{"formula": "orthorhombic Li3Ti3Ir3Sn2Si", "sg": "Imm2", "xc": "HSE06 hybrid DFT", "remark": "doubtful: it includes the strain energy of another functional's geometry", "ΔE_mix vs. F-43m LiTiIrSn and F-43m LiTiIrSi [meV per atom]": 8.378}
{"formula": "orthorhombic Li3Ti3Ir3SnSi2", "sg": "Imm2", "xc": "WC", "remark": "doubtful: it includes the strain energy of another functional's geometry", "ΔE_mix vs. F-43m LiTiIrSn and F-43m LiTiIrSi [meV per atom]": 10.98}